amorphous oxide of In and Zn in the atomic ratio 2:1, In atom (bonded to 5 O; 2.68 Å from the defect) at interstitial H (charge +1; as a hydroxyl; nearest metals Zn at 2.3 Å, Zn at 2.4 Å, In at 2.7 Å, Zn at 2.9 Å and In at 2.9 Å); r²SCAN (remark: not checked against measurements; a learned potential made the glass; without the cell's charged background, about 0.2 eV higher per unit of positive charge; with the core hole its sign may differ); initial-state In 1s core-level binding energy shift relative to the In average in the defect-free film: 0.16 eV; ΔEB(In 1s, initial state) with respect to the same site in the defect-free cell: 0.22 eV
Ge(111):H (1 H per top Ge), etch step F2(g) → F (on a further Ge) + F (on the site's own Ge), with the surface's Ge-Ge and Ge-Ge (the named bond) parted, and Ge-H formed (the first reaction of F2 near the Ge-Ge back bond of (*Ge)3GeH), 1.25 nm² surface cell; HSE06-D3(BJ)//r2SCAN+rVV10 (remark: its k-points omit Γ, so the gap may be too wide); calculated E_gap (thin slab, incl. surface states, before reaction): 1.82 eV; vacuum-aligned HOMO level of the starting slab: -4.86 eV; E_LUMO − E_vac of the slab before reaction: -3.04 eV; calculated post-reaction thin-slab bandgap (products adsorbed, surface states included): 1.31 eV
bare amorphous HfO2, surface Hf atom (bonded to 5 O, and to Cl of the adsorbate; 1.7 Å below the adsorbate-free surface's top heavy atom) beside reacted HfCl4 (split into Cl3Hf (on Hf and O) and Cl (on Hf)), coverage 0.84 per nm²; HSE06 ΔSCF on r2SCAN+rVV10 geometries (remark: its lab check passed, but had no case like this; one small patch, and a learned potential made the glass; other products may be lower; less sure for a transition metal in a compound); EB(Hf 4f7/2) − EB(substrate Hf 4f7/2): 0.29 eV
Ru(0001), with a full layer of H in fcc hollows, C atom (in a molecule with no bond to the surface; bonded to N and 2 C; C-N 1.36 Å, C-C 1.40 to 1.41 Å) of intact adsorbed benzotriazole, coverage 0.99 per nm²; PBEsol ΔSCF on r2SCAN+rVV10 geometries (remark: its lab check passed, but had no case like this; a charge-transfer final state, so the main line may lie higher); C 1s binding energy (referenced to the Fermi level, calibrated to one measured line): 285.62 eV
RuTi (Pm3̄m), Pd replacing Ru (PdRu), Δμi ≤ 0 and vacancy E_f ≥ 0 as the only bounds on the rich limits, no limits from other compounds; PBEsol on r2SCAN geometries (remark: not checked against measurements); dissolution energy of Pd from bulk Pd (Ru-rich): 0.71 eV; dissolution energy of Pd from bulk Pd (Ti-rich): -0.80 eV
C interstitial near the SiO₂/4H-SiC(11̄00) interface, 1.0 Å into the amorphous SiO2 from interface 2, bonded to 1 C + 1 O at charge +2, bonded to 1 C + 1 O + 1 Si at charge -2; HSE06 (remark: one site in one model); net spin polarization N↑ − N↓ in charge state -1: 1 Bohr magnetons; d_min of the C atom (bond to O, q = -1): 1.315 Å; Q(C) from IAO analysis, charge state -1: -0.17 e; largest atomic Hirshfeld spin population, on C, charge state -1: 0.42 Bohr magnetons
ordered Sc₀.₁₂₅Al₀.₈₇₅N (Cm), Pd replacing Sc (PdSc), ordered alloy, at the chemical-potential limit that minimizes the defect formation energy, μ_Pd = -0.13 eV and μ_Sc = -3.33 eV referenced to the elements; r2SCAN with HSE06 band edges (remark: the host itself is unstable; the chemical potentials are unsure; not checked against measurements); E_f(q = +2, EF = E_VBM): 1.51 eV; E_f(q = +1, EF = E_VBM): 2.34 eV; E_f(q = 0, EF = E_VBM): 3.98 eV; E_f(q = -1, EF = E_VBM): 6.99 eV; E_f(q = -2, EF = E_VBM): 10.80 eV; formation energy with the Fermi level at midgap: 3.98 eV
otherwise H-covered 3C-SiC(001)-2×1, band of the bend of SiH bonded to two C and Si (the higher in wavenumber of 2 such; one mode per cell) beside the reacting site before the step C2H2(g) → C2H2* (at the two atoms of one dimer (bare Si and bare Si)), 1.5 nm² cell; PBEsol (remark: less sure, as it couples to atoms that were held); harmonic frequency: 695 cm^-1